{"formula": "In2BiSbS4", "sg": "No. 10", "xc": "r2SCAN", "average nearest-neighbor distance at the 6-coordinate S site [angstrom]": 2.943}
{"formula": "ordered Mg0.25Cd0.75S", "sg": "No. 12", "xc": "r2SCAN", "average nearest-neighbor distance at the 6-coordinate S site [angstrom]": 2.700}